Simulation summary

| Compound | Case | Method | Remark | Result |
|---|---|---|---|---|
| Si(100)-(2×1), with one H on each dimer atom | one impact of a neutral 50 eV Ar atom, incident at 75° from the normal, on a line that passes 1.61 Å from H 1.4 Å above the top and 0.75 Å from H 1.4 Å above the top, slab at 0 K, depths below the host's highest atom, negative above it | r²SCAN molecular dynamics | one trajectory, not a mean | kinetic energy of the slab (at 175.3 fs) 4.46 eV; kinetic energy of the slab (at 216 fs) 5.65 eV; kinetic energy of the slab (at 337.3 fs) 3.19 eV |
| non-crystalline SiO2 having 1.4 free OH groups per nm² of surface | one impact of a neutral 50 eV Ar atom, incident at 30° from the normal, on a line that passes 1.65 Å from O 0.6 Å below the top and 1.90 Å from Si 1.2 Å below the top, slab at 0 K, depths below the host's highest atom, negative above it | r²SCAN molecular dynamics | one trajectory, not a mean; a learned potential made the glass | kinetic energy of the slab (at 348.5 fs) 12.24 eV; kinetic energy of the slab (at 389 fs) 9.71 eV |